First-principles data

Ti5MoC4Si2 (P3m1), Ga substituting for Si (next to 3 Mo and 3 Ti), 1 in 8 | r2SCAN | N(E) within ~0.4 eV of EF: 0.302 states/eV per atom
high-pressure clinoenstatite (MgSiO3) (C2/c), Pb substituting for Si, 1 in 8 | SevenNet-0 (machine-learned potential) | substitution energy: 7.32 eV
Sc6NbO12 (No. 148), neutral niobium antisite on the scandium site, 38 atoms per supercell, pure elements as reference | MACE-MPA-0 (machine-learned potential) | defect formation enthalpy ΔHf: -0.85 eV
GaNbO4 (No. 12) | HLE16 | theoretical largest energy gap near the Fermi level: 3.600 eV | theoretical energy gap between occupied and unoccupied states: 3.600 eV